DFT results

With r2SCAN+rVV10, we obtain for Ru(EtCp)2 adsorbed on Ir(111), with a quarter layer of O in fcc hollows (2×2) (molecular adsorption, coverage 0.98 nm⁻²) (remark: not checked against measurements; partly dissociated, with a bond stretched by over 18%) an adsorption energy E_ads (negative = exothermic) of -1.71 eV.

With LAK on r2SCAN geometries, we obtain for an O atom (bonded to 1 In, 1 Ga and 1 Zn; 2.99 Å from the defect) at interstitial H (charge -1; as H on metal; nearest metals In at 1.7 Å, Zn at 3.2 Å, Ga at 3.4 Å, Ga at 3.7 Å and Zn at 3.8 Å) in low-density a-InGaZnO₄ (ρ = 4.75 g/cm³) (remark: such values missed their lab check; a learned potential made the glass; usually not the lowest form at this charge) a C_Q(¹⁷O) of -4.31 MHz.

Calculations on oxygen vacancy (V_O) close to the interface between amorphous HfO₂ and amorphous SiO₂ (site in the amorphous SiO₂ film, 3.1 Å off interface 1, CN = 2 (Si)) with HSE06 (remark: one site in one model; a metastable level; this method missed its lab check; includes rebonding) yield a vertical transition level relative to the a-HfO₂ valence band maximum, q = +1 → +2 of 0.90 eV, a lattice relaxation energy following the vertical +1 → +2 transition of 2.31 eV and a ΔQ (+2/+1) of 15.7 amu^½ Å.

Calculations on a Ga atom (neighbours O at 1.87, 1.93, 2.02, 2.03, 2.05 and 2.24 Å; nearest metal In at 2.83 Å) in amorphous indium gallium zinc oxide with an atomic ratio of In:Ga:Zn = 2:1:1 (undefected host, quenched structure no. 1) with HSE06 ΔSCF on r2SCAN geometries (remark: not checked against measurements; a learned potential made the glass) yield a Ga 2p binding energy relative to the average for gallium in the defect-free film of -0.14 eV.

With r2SCAN+rVV10, we obtain for the etch step (*O)3Si(CF3) + H2O(g) → (*O)2Si(CF3)(OH) + *OH (H2O breaking the Si-O back bond) on single-silanol-terminated (101) surface of α-cristobalite SiO₂ with a hydroxyl density of 4.9 nm⁻² (cell area 1.63 nm²) (remark: this method missed its lab check on barriers; a higher saddle may lie on the way) an activation energy from the adsorbed state of 1.42 eV, a ΔE_TS vs. isolated reactants of 0.82 eV and a reverse barrier height of 0.91 eV.

Calculations on the reaction of adsorbed N(CH₃)₂ with adsorbed CH₃OH to form adsorbed HN(CH₃)₂ and CH₃O on Mo(321) with rev-vdW-DF2 (remark: not checked against measurements) yield a reaction energy relative to isolated adsorbed species, without coadsorbate interactions of -0.52 eV.

With r²SCAN, we obtain for the Σ35 (513)[11-2] symmetric tilt grain boundary in bcc Ta (remark: may depend on the cell's size) a shortest tantalum-tantalum distance of 2.60 Å.

With r2SCAN-D4//ωB97X-D3(BJ), we obtain for the gas-phase dissociation CH2NMe2 → CH3N(CH)CH3 + H (parent molecule: dimethylaminomethyl radical) (remark: not checked against measurements) a bond dissociation energy at 0 K of 3.19 eV.

Calculations on the 36 Zn atoms in amorphous indium gallium zinc oxide with an atomic ratio of In:Ga:Zn = 1:1:2 (undefected host, quenched structure no. 6) with r²SCAN (remark: not checked against measurements; a learned potential made the glass) yield a mean initial-state 1s binding energy of the 29 Zn atoms bound to 4 O minus that of all Zn atoms of 0.04 eV and a mean initial-state 1s binding energy of the 7 Zn atoms bound to 5 O minus that of all Zn atoms of -0.16 eV.

Calculations on a F atom occupying a C lattice site (FC) in 4H-silicon carbide (P6₃mc) (4H polytype, hexagonal C site, charge state -1, F relaxed off-center) with GGA-PBEsol (remark: from a small supercell, whose images affect the defect strongly) yield a distance r(F–Si) to the nearest Si (counting atoms neighbouring F or its initial position) of 1.68 Å, a F–Si stretching force constant for the nearest Si among the neighbors of F and of its initial site of 14.2 eV/Å², a d(F–Si) for the 2nd closest Si neighboring F or its starting site of 2.29 Å, a spring constant for stretching between fluorine and the 2nd closest silicon atom adjacent to it or to its initial position of -1.3 eV/Å², a F–Si distance for the 3rd nearest Si atom among the neighbors of F and of its initial site of 2.40 Å and a F–Si stretching force constant for the 3rd nearest Si among the neighbors of F and of its initial site of 0.7 eV/Å².

Calculations on cleavage along the (111) plane of molybdenum disilicide (I4/mmm) (C11b phase, cleavage between adjacent Si layers, interlayer spacing 0.37 Å) with RPBE on rescaled r2SCAN geometries (remark: not checked against measurements) yield a relaxed W_sep (1×1 cell, total for the two surfaces) of 4.34 J/m², a rigid W_sep (both faces together, unrelaxed) of 4.66 J/m² and a critical stress σ_c for rigid cleavage, estimated at the r²SCAN peak-stress opening of 35.2 GPa.

Calculations on the gas-phase ion-pair formation e⁻ + InCl3(thf) → InCl2(thf)⁺ + Cl⁻ + e⁻ (thf: tetrahydrofuran) with B2GP-PLYP-D3(BJ)//ωB97X-D3(BJ) (remark: not checked against measurements) yield a thermodynamic threshold energy at 0 K of 7.15 eV.

Calculations on the aqueous equilibrium [Fe(C5H7O2)(H2O)4]²⁺ ⇌ [Fe(C5H7O2)(OH)(H2O)3]⁺ + H⁺ (ligand, in any protonation state: acetylacetonate) with PBE0-D3(BJ)/SMD//B3LYP-D4 with 12 explicit outer waters (remark: the same calculation in ωB97M-V/SMD missed its lab check; the method's mean absolute error on like measurements is 2.2 log units) yield a pKa (25 °C) of 4.8.

With ωB97X-D3(BJ), we obtain for gaseous RhH(PF3)3⁻ (doublet, anion of: hydridotris(trifluorophosphine)rhodium) a Rh–H distance of 1.597 Å, a center–ligand internuclear distance R(Rh–P) of 2.163 Å, a bond angle ∠(H–Rh–P) of 89 ° and an angle subtended at Rh by two P atoms of 120 °.

With RPBE on rescaled rev-vdW-DF2 geometries, we obtain for As in place of one Si atom 4.2 Å below the Ru/Si-terminated CsCl-type RuSi(110) surface (remark: the same calculation in rev-vdW-DF2 missed its lab check on pure metals) a substitution energy of As for Si (As referenced to gas-phase AsH₃ minus 3/2 H₂, Si to solid Si) of 1.10 eV.

With PBEsol + Landauer transport, we obtain for the Σ57 (871)[-111] symmetric tilt grain boundary in fcc Al (remark: the same calculation in r2SCAN missed its lab check; may depend on the cell's size) a RA of 0.219 fΩ m², an average probability of electron reflection of 24.1 % and a Landauer conductance per unit area of 1.102 ×10¹⁵ S/m².

Calculations on niobium trialuminide (I4/mmm) (D0_22 structure, 0.2 at.% excess Al) with RPBE + transition-state theory with r2SCAN vibrations (remark: the same calculation in r2SCAN missed its lab check on diffusion in compounds; leaves out a mechanism that could be faster; a lower path may exist) yield an activation energy for net-transport (non-tracer) diffusion of Al along the c axis at 300 °C of 3.46 eV, a log₁₀ of the c-axis Al diffusivity for net mass transport (not the tracer diffusivity) in cm²/s at 100 °C of -46.4, a log₁₀ of the c-axis Al diffusivity for net mass transport (not the tracer diffusivity) in cm²/s at 300 °C of -30.1 and a log₁₀ of the c-axis Al diffusivity for net mass transport (not the tracer diffusivity) in cm²/s at 400 °C of -25.6.

Calculations on a Ga atom (with a share of the trapped electrons; neighbours O at 1.88, 1.96 and 1.99 Å; nearest metal Ga at 2.41 Å; 1.9 Å from the defect) at an O vacancy holding one H (charge -1; as H on metal; the missing O was bonded to 3 Ga; nearest metals Ga at 1.7 Å, Ga at 1.9 Å, Ga at 2.3 Å, Ga at 3.4 Å and Ga at 3.6 Å) in amorphous Ga₂O₃ with r²SCAN (remark: a learned potential made the glass; metals trap two of the electrons, and in HSE06 such forms are almost never as stable as charge +1) yield an increase in s-electron count within the atomic sphere relative to the same atom without the defect of 0.20.

Calculations on ZrO₂:Ti (Pca2₁, Ti on 6.25% of cation sites) (Zr₃₀Ti₂O₆₄ SQS supercell, one configuration, matched to the polar phase's (111) plane at -3% biaxial strain, own lowest-energy orientation) with r2SCAN+rVV10 (remark: not checked against measurements) yield a smallest of the three pseudocubic lattice parameters of 4.996 Å, an intermediate pseudocubic lattice parameter of 5.008 Å and a max(a_pc, b_pc, c_pc) of 5.190 Å.

With B2GP-PLYP-D3(BJ)//ωB97X-D3(BJ), we obtain for the gas-phase dissociative electron attachment e⁻ + nPrSH → C2H5 + CH2SH⁻ (parent molecule: 1-propanethiol) (remark: not checked against measurements) a thermodynamic threshold energy at 0 K of 2.93 eV.

With HSE06, we obtain for a Re atom occupying a Ga lattice site (ReGa) in cubic gallium(III) arsenide a nearest-neighbor Re-As distance (charge state +1) of 2.40 Å, an off-center distance of the Re dopant, charge state +1 of 0.06 Å, a nearest-neighbor Re-As distance (charge state 0) of 2.38 Å and an off-center distance of the Re dopant, charge state 0 of 0.03 Å.

Calculations on the reaction O-H* + GaMe3 → O-GaMe2* + CH4 (GaMe3 = trimethylgallium) at a full inhibitor layer of (dimethylamino)trimethylsilane (bound by SiMe3(NMe2) + H* → SiC3H9* + C2H7N; 2.7 per nm²), less one molecule per cell, on OH-terminated amorphous Al₂O₃ (7.2 OH nm⁻²) (surface cell area 1.11 nm²) with rev-vdW-DF2//r2SCAN+rVV10 (remark: not checked against measurements; one patch of a glass that a learned potential made; the slab has a lower form) yield a saddle-point energy relative to the isolated reactants of -0.68 eV, an activation barrier from the adsorbed state of 0.38 eV, a shift of the transition-state energy by the inhibitor, inhibited less uninhibited surface, each at its best site of -0.01 eV, a ΔE_r for forming the adsorbed products from the non-interacting reactants of -2.41 eV and a reaction energy from the separated reactants to the separated products of -2.17 eV.

Calculations on the gas-phase dissociation SiCpF3 → SiCpF2 + F with B2GP-PLYP-D3(BJ)//ωB97X-D3(BJ) (remark: not checked against measurements) yield a bond dissociation energy at 0 K of 6.90 eV.

Calculations on the gas-phase dissociative electron attachment e⁻ + Ge(OH)(OiPr) → Ge(OH)⁻ + OiPr with B2GP-PLYP-D3(BJ)//ωB97X-D3(BJ) (remark: not checked against measurements) yield a thermodynamic threshold energy at 0 K of 3.59 eV.